First-principles data

## Y-substituted polar orthorhombic HfO₂ with Y on 6.25% of cation sites, having compensating vacancies on 1.56% and uncompensated vacancies on 1.56% of its O sites, cell and ions relaxed to zero stress, single Hf₃₀Y₂O₆₂ SQS cell, single-domain state, 1 along the long axis, 3 along P measured from the fluorite phase
r²SCAN results
remark: not checked against measurements
C44: 89 GPa
C55: 80 GPa
C66: 118 GPa

## Si_2O≡Si dangling bond near the interface in Si(001)/SiO₂/HfO₂, 0.5 Å into the Si from interface 4, the lower (001) face of Si against SiO2, total charge 0, reaction: Si-H + HCl → Si-Cl + H2
r²SCAN results
remark: one path at one site in one model; not checked against measurements
IS energy vs. isolated neutral passivated site + HCl(g): -0.41 eV
transition-state energy E_TS referenced to the isolated neutral passivated dangling bond and HCl(g): 0.55 eV
energy of the final state with respect to the neutral passivated site alone and a free HCl molecule: -0.71 eV
energy of the separated products relative to the separated reactants: -0.89 eV

## amorphous gallium zinc oxide with an atomic Ga:Zn ratio of 1:2, O atom (bonded to 1 Ga and 3 Zn; 2.98 Å from the defect) at an O vacancy holding one H (charge +1; as H on metal; the missing O was bonded to 2 Ga and 1 Zn; nearest metals Ga at 1.7 Å, Zn at 2.9 Å, Ga at 3.0 Å, Zn at 3.4 Å and Zn at 3.4 Å)
r²SCAN results
remark: not checked against measurements; a learned potential made the glass; without the cell's charged background, about 0.2 eV higher per unit of positive charge; with the core hole its sign may differ
O 1s binding energy shift in the initial-state approximation, relative to the O mean in the pristine film: 0.17 eV
change in the atom's initial-state O 1s binding energy on introducing the defect: -0.16 eV

## fluorite CaF₂, yttrium incorporated on the calcium sublattice, lowest-energy configuration for each charge state
HSE results
remark: not checked against measurements
principal value of the isotropic elastic dipole tensor, P, for q = +1 and E_F = E_VBM (positive = expansive): -0.2 eV

## isolated Ta adatom at a close-packed step edge of W(110)
r²SCAN+rVV10 results
remark: the slab's magnetism may be an artefact
energy at the lower step edge relative to the terrace: -0.836 eV

## gas-phase dissociation HfCl3(acac)⁺ → HfCl2(acac)⁺ + Cl, acac: acetylacetonato
ωB97M-V//ωB97X-D3(BJ) results
remark: not checked against measurements
reaction energy for dissociation at 0 K: 1.25 eV

## C-doped 180° (010) domain wall (C on the O site) in the polar orthorhombic Pca2_1 phase of Hf₀.₅Zr₀.₅O₂, Pbca-type DW (tetragonal-mode reversal, no polar-layer shift), alternating (001) cation planes, charge state -2, 3-coordinate O site at (0.25, 0.75, 0.25) of the nonpolar parent, 53 Å² of DW per defect, DW migration with O crossing the cation plane
r²SCAN on r²SCAN+rVV10 geometries results
remark: not checked against measurements; uncorrected for its images' field, which can attract the wall
energy barrier for the domain wall to step through the defect in the easier direction: 0.752 eV
barrier to the wall stepping through the defect in the less favourable direction: 0.816 eV
overall energy barrier for the domain wall to pass the defect, easier direction: 0.951 eV
overall migration barrier of the domain wall past the defect in the harder direction: 0.956 eV

## beta-Si3N4 [P63/m], B on N's site, 2c (on the threefold axis) N site, neutral, B relaxed off the site, 1e20 defects/cm³
HSE06 (partly with r²SCAN force constants) + T-matrix and Boltzmann transport results
remark: the same calculation in r2SCAN missed its lab check; this method makes the pure crystal's conductivity far too high
average phonon-defect scattering rate at 2 THz due to the mass difference only: 0.0016 ns⁻¹
average phonon-defect scattering rate at 3 THz due to the mass difference only: 0.011 ns⁻¹
average phonon-defect scattering rate at 4 THz due to the mass difference only: 0.022 ns⁻¹
average phonon-defect scattering rate at 6 THz due to the mass difference only: 0.16 ns⁻¹
average phonon-defect scattering rate at 8 THz due to the mass difference only: 0.86 ns⁻¹
average phonon-defect scattering rate at 12 THz due to the mass difference only: 5.7 ns⁻¹

## 8-formula-unit BaTiO₃ perovskite supercell with 1 Ca substituted for Ba, fully relaxed, space group R3m
r²SCAN+rVV10 results
remark: not checked against measurements; functionals give different space groups
effective number of neighbours coordinating calcium: 10.0
Δr_max(Ca) from the ideal site: 0.32 angstrom
mean distance between titanium and its coordinating neighbours: 1.951 angstrom
minimum Ti bond distance d_min: 1.867 angstrom
effective number of neighbours coordinating titanium: 5.3
Δr_max(Ti) from the ideal site: 0.21 angstrom

## fully strained (unrelaxed in-plane) epitaxial Fe layer on Mo(100), 3 ML film
r²SCAN+rVV10 results
remark: the slab's magnetism may be an artefact
E_vac − E_F: 4.04 eV
minimum first-layer–substrate Mo distance: 2.65 angstrom
atoms-in-molecules (AIM) charge per atom of the first layer: -0.05 e
abs(m_s) per atom in the topmost layer, Hirshfeld partitioning: 3.24 μ_B
d-band center (ε_d) of the topmost layer relative to E_F: -1.32 eV

## gaseous MnO2Cl, name: chlorodioxomanganese
binary-encounter-Bethe (BEB) theory on Hartree-Fock orbitals with an ωB97M-V threshold results
remark: not checked against measurements; its ionization threshold is unsure; Hartree-Fock's electronic state may differ from DFT's; a ground state's spin is unsure
Maxwellian EII rate coefficient at kT_e = 2 eV: 9e-17 m³/s
Maxwellian EII rate coefficient at kT_e = 3 eV: 9.5e-16 m³/s
Maxwellian EII rate coefficient at kT_e = 5 eV: 7.6e-15 m³/s
Maxwellian EII rate coefficient at kT_e = 10 eV: 4.6e-14 m³/s

## Sc + Ni system (two neutral atoms in free space), lowest electronic state found, head-on collision, vs. center-of-mass energy
scalar-relativistic MP2 results
remark: not checked against measurements
r_min at 100 eV: 0.898 angstrom
r_min at 300 eV: 0.697 angstrom
r_min at 1000 eV: 0.510 angstrom
r_min at 3000 eV: 0.3444 angstrom

## gas-phase dissociative ionization e⁻ + BH2(OtBu) → BH2 + OtBu⁺ (rearranged) + 2 e⁻
ωB97M-V//ωB97X-D3(BJ) results
remark: not checked against measurements
0 K thermochemical threshold energy: 11.88 eV

## underdense amorphous InGaZnO₄ of density 4.75 g/cm³, O atom (bonded to 1 In and 2 Zn; 3.35 Å from the defect) at interstitial H (charge +1; as a hydroxyl; nearest metals Ga at 2.4 Å, Zn at 2.5 Å, Zn at 2.7 Å, Zn at 2.7 Å and Zn at 3.2 Å)
HSE06 on r²SCAN geometries results
remark: such values missed their lab check; a learned potential made the glass
¹⁷O C_Q: 4.91 MHz

## rutile TiO₂ with 1 Ti replaced by Hf in a supercell of 8 formula units, (101)-oriented film, in-plane lattice constants fixed to those of IrO₂, space group P1̄
r²SCAN+rVV10 results
remark: not checked against measurements; for one orientation of the dopants
strain energy E_strain relative to the zero-stress cell: 24.0 meV per formula unit
in-plane stress (σ_xx + σ_yy)/2 (tensile positive): -6.4 GPa
in-plane strain imposed via the basal lattice parameter (positive = tensile): -3.18 %
ε_in-plane imposed through lattice constant c (tensile strain positive): 5.83 %

## the reaction Zn(C2H5)(acac)* → Zn(acac)* + C2H5* on Ni(111), acac: acetylacetonate
RPBE//rev-vdW-DF2 results
remark: no saddle, as the path falls straight to the products; the reactant is unbound in this method, so this means little
activation energy along the proposed path, from the adsorbed reactant: 0.51 eV

## gaseous InEt, name: ethylindium
PBE0-D3(BJ)//ωB97X-D3(BJ) results
remark: not checked against measurements; more diffuse functions might bind the anion more
adiabatic EA: 0.28 eV
VDE of the anion: 0.27 eV

## CH₃C(CH₃)N* dissociation to CH₃C(CH₂)N* + H* at the (0001) surface of cobalt
optB88-vdW//rev-vdW-DF2 results
remark: not checked against measurements
energy change of the surface reaction, each species adsorbed on its own: 0.08 eV

## P-substituted 2H-MoS₂ (P63/mmc, 1% of S replaced, N_P = 3.7×10²⁰ cm⁻³), bulk layered structure, periodically repeated neutral impurities, r2SCAN+rVV10 lattice of the pure host, spin-orbit coupling not included
TASK on r²SCAN+rVV10 geometries results
remark: not checked against measurements
depth of the Fermi level below the VBM: 0.226 eV
depth of E_F below the CB edge: 1.407 eV

## amorphous InGaZnO_x (In/Ga/Zn molar ratio 1/3/6), metal with the most spin at an O vacancy (charge +1)
LAK on r²SCAN geometries results
remark: not checked against measurements; a learned potential made the glass; the isotropic part lacks core polarization; such forms are almost never the stable ones; some sites may ionize in a larger cell
isotropic ⁶⁷Zn hyperfine coupling (mean over 10 sites where that is Zn): 314 MHz
isotropic ⁶⁷Zn hyperfine coupling (lowest of 10 sites where that is Zn): 162 MHz
isotropic ⁶⁷Zn hyperfine coupling (highest of 10 sites where that is Zn): 503 MHz
scatter (1σ) of the isotropic ⁶⁷Zn hyperfine coupling (over 10 sites where that is Zn): 115 MHz
isotropic ⁶⁹Ga hyperfine coupling (mean over 24 sites where that is Ga): 1735 MHz
isotropic ⁶⁹Ga hyperfine coupling (lowest of 24 sites where that is Ga): 542 MHz

## alpha-quartz SiO₂ [P3₂21], silicon-site vacancy, charge -3, spin 1/2, about C1 symmetry, nucleus: Si with 4 O at 1.61 to 1.64 Å, 1.61 Å from the atom with the most spin
HSE results
remark: HSE06, which gave the structure, may spread the hole too far; the isotropic part lacks core polarization
Fermi-contact hyperfine coupling a for silicon-29: 37.6 MHz
anisotropic part b of the silicon-29 hyperfine interaction (where A∥ = a + 2b): -1.80 MHz

## gaseous IrOCl3⁻, doublet, anion of: trichlorooxoiridium
r²SCAN-D4//ωB97X-D3(BJ) results
remark: a ground state's spin is unsure
E_elec(S = 3/2) − E_elec(S = 1/2): -0.07 eV

## MoH(CO)* dissociation into MoH* and CO* on Mo(110)
RPBE//rev-vdW-DF2 results
E_a from the adsorbed reactant: 0.51 eV

## the reaction CH3CH(CH2)OH* → CH3C(CH2)OH* + H* on Cu(111)
harmonic transition-state theory on rev-vdW-DF2 results
remark: this method missed its lab check on barriers
log10 of the forward rate constant in s⁻¹ at 200 °C: 6.7
log10 of the forward rate constant in s⁻¹ at 300 °C: 7.9
log10 of the forward rate constant in s⁻¹ at 400 °C: 8.7
log₁₀(k_−1/s⁻¹), reverse step, per site with θ = 1 for each reacting adsorbate, T = 300 °C: 5.2

## Si substituting for Ni at the Σ9 (221)[1-10] symmetric tilt grain boundary in CsCl-type NiAl, substituting for Ni 1.3 Å from the boundary plane, one solute atom per 0.74 nm²
r²SCAN results
remark: not checked against measurements
solute segregation energy, referenced to a substitutional site in bulk NiAl (negative values favour segregation): -1.77 eV

## formation of the [WOF₄(OH)]⁻ anion by H⁺ release from aqueous [WOF₄(H₂O)]
ωB97M-V/SMD//B3LYP-D4 with 12 explicit outer waters results
remark: this method missed its lab check; the method's mean absolute error on like measurements is 1.6 log units
acid dissociation constant (pKa) at 25 °C: -3.4
ΔG°_rxn(25 °C): -19.4 kJ/mol

## pristine rhodium (111) substrate, C atom (in C2H5; bonded to 3 H and C) of reacted ZnEt2 (split into C2H5Zn (on Rh) and C2H5 (on Rh)), areal coverage of 1.01 per square nanometer
PBEsol ΔSCF on r²SCAN+rVV10 geometries results
remark: not checked against measurements; other products may be lower
shift in carbon 1s binding energy from that of C bonded to 3 H and C in diethylzinc (DEZ) vapor, once the pre-adsorption surface work function is added: -1.05 eV

## AlCl₃ adsorbed on the hydroxylated (010) surface of β-Ga₂O₃ bearing 5.8 terminal OH/nm² and 5.8 bridging OH/nm², molecular adsorbate, areal density 0.73 nm⁻²
ωB97M-V//r²SCAN+rVV10 results
remark: not checked against measurements; counts from the monomer, though the vapour can be largely dimers; at best metastable, as a reacted form is lower in r2SCAN+rVV10
adsorption energy (negative if bound): -2.60 eV

## intermediate in the aqueous cleavage of the Si-O bond of Si(CH3)3-OSi(OH)3 (a cluster model of a silylated oxide or low-k film) by OH⁻, 3 further explicit waters, etchant at 1 mol/L, associative path; at this point: adduct
ωB97M-V/SMD//B3LYP-D4 results
WBI of the Si–O bond to the leaving group: 0.45
IAO atomic charge at the Si centre: 1.51 e
leaving O atom charge (IAO): -1.06 e

## RP Ba₃Zr₂O₇, (001) film at -2% biaxial strain, space group Ccce
r²SCAN+rVV10 results
remark: not checked against measurements
mean distance between barium and its coordinating neighbours: 2.868 angstrom
minimum Ba bond distance d_min: 2.666 angstrom
effective number of neighbours coordinating barium: 9.5
Δr_max(Ba) from the ideal site: 0.08 angstrom
mean distance between zirconium and its coordinating neighbours: 2.081 angstrom
minimum Zr bond distance d_min: 2.062 angstrom

## monoclinic B₄C [Cm], tantalum interstitial
r²SCAN results
Q_Bader(Ta), q = +3: 1.81 e
Q_Bader(Ta), q = +1: 1.78 e
Q_Bader(Ta), q = 0: 1.77 e
Q_Bader(Ta), q = -1: 1.51 e
Q_Bader(Ta), q = -3: 1.53 e

## gaseous acnac, name: the neutral radical of the 4-methylamino-3-penten-2-onato ligand
ωB97X-D3(BJ) results
shortest C–H bond distance: 1.094 angstrom
length of the longest C–H bond: 1.105 angstrom
shortest C–N bond distance: 1.310 angstrom
length of the longest C–N bond: 1.447 angstrom
C-C bond length (min.): 1.430 angstrom
bond length r_max(C–C): 1.518 angstrom